Computed values

| crystal | case | functional | remark | result |
|---|---|---|---|---|
| RuCl2(CO)3 adsorbed on Ru(0001) precovered with 12.6 Si per nm² | 1.59 nm² cell | r2SCAN+rVV10//rev-vdW-DF2 | the same calculation in rev-vdW-DF2 missed its lab check on clean surfaces; the surface itself rearranges; an adsorbed state may be short-lived; it may split as it lands; the layer has a lower arrangement that the search missed; the search may have missed a lower arrangement of the layer | adsorption energy, with more negative values meaning stronger binding -3.71 eV |
| MoOF4 on C2H5/Mo(110) at a precoverage of 3.6 C2H5/nm² | A = 1.12 nm² | r2SCAN+rVV10//rev-vdW-DF2 | the same calculation in rev-vdW-DF2 missed its lab check on clean surfaces; the layer rearranges into a higher form than its reference, and a lower one may exist; it may split as it lands | adsorption energy, with more negative values meaning stronger binding -4.26 eV; weakening of adsorption relative to the clean surface (positive if weaker) -0.06 eV |
| RhCl3 on CO/Rh(111) at a precoverage of 9.9 CO/nm² | A = 1.01 nm² | rev-vdW-DF2 | this method missed its lab check on clean surfaces | adsorption energy, with more negative values meaning stronger binding -1.94 eV |